Simulation summary

1. plutonium triiodide in Cmcm, neutral vacancy on the Pu sublattice, 24 atoms per supercell: PBEsol+U+D3(BJ) (remark: doubtful) average DOS within approximately ±0.4 eV of the Fermi level 0.745 states/eV per atom, spin polarisation of the electronic states near the Fermi level 12.67 %
2. Ru₂RhAl₃ in P3̄m1: r2SCAN formation energy per atom -0.9 eV/atom
3. Cs₂RuO₂Cl₄ in I4/mmm, (101) slab, 11.6 Å slab: r2SCAN electron affinity 4.6 eV
4. CaAl₂Te₄ in I422, (100) slab, 16.0 Å slab: PBEsol surface energy γ 0.2 J/m^2
5. Fe₂Co₃Ni₄ in C2/m, (100) slab, 10.0 Å slab: r2SCAN surface energy γ 2.7 J/m^2
6. Hf₄GeSi in P4/mcc, (101) slab, 8.1 Å slab: HSE06 work function φ 3.5 eV
7. Au₄In₂Sb in R3̄m, (101̄1) slab, 15.6 Å slab: WC (remark: doubtful: it includes the strain energy of another functional's geometry) surface energy γ 0.5 J/m^2
8. Hf₃Cu₄Si₂ in P6̄2m, (101̄0) slab, 21.6 Å slab: r2SCAN surface energy γ 2.4 J/m^2
9. Mg2CoSn in P63/mmc, Sb substituting for Sn, 1 in 8: MACE-MPA-0 (machine-learned potential) substitution energy -0.2 eV
10. rocksalt yttrium antimonide: r2SCAN calculated bandgap 0.0 eV
11. YNiAl₄Ge₂ in R3̄m: HSE06 calculated bandgap 0.0 eV
12. Ti2Pt3S5Se5 in P3m1, neutral S vacancy (site 2 of 5), 45-atom cell: GFN1-xTB (tight binding) average DOS within approximately ±0.4 eV of the Fermi level 0.865 states/eV per atom
13. Ni₂AlP in P2₁/c, (010) slab, 10.9 Å slab: HISS (remark: doubtful: it includes the strain energy of another functional's geometry) surface energy γ 1.7 J/m^2
14. Sn3Ge4Se2Te5 in Cm, Bi substituting for Sn (site 2 of 3), 1 in 9: optB88-vdW (remark: doubtful: it includes the strain energy of another functional's geometry) substitution energy 0.7 eV
15. RbCaVCl₆ in P312, neutral Cl interstitial, 27 atoms per supercell: TM M_tot per cell 5 μB, highest spin moment of any atom 1.574 μB
16. Zr₆RhAl₂ in P6̄2m: r2SCAN average DOS within approximately ±0.4 eV of the Fermi level 0.965 states/eV per atom